Simulation summary

Within PBEsol on rescaled r2SCAN geometries, one I atom captured by the Si monovacancy in TiSi [Pnma] (7 Ti and 3 Si around the iodine atom) (remark: not checked against measurements; the lowest interstitial has a host atom off its site, which may take a high barrier to reach; in the undisturbed crystal it would dissolve less, bind to vacancies much more strongly and perhaps move faster; the small cell strains the interstitial, raising its energy) is found to have a binding energy of interstitial iodine to the vacancy excluding ZPE (positive for attraction) of 6.49 eV and an I–vacancy binding energy (relative to interstitial I, positive for attraction, with r2SCAN ZPE correction) of 6.49 eV.